Calculated properties

* WC-type niobium nitride: vdW-DF3-opt2 lowest optical phonon at the zone centre (negative if imaginary) 517.9 cm⁻¹
* Fr4Na4Te3Se in I4mm, #107, +1% uniaxial strain along [110]: PET-MAD-S 1.6 (machine-learned potential) lowest optical phonon at the zone centre (negative if imaginary) 20.51 cm⁻¹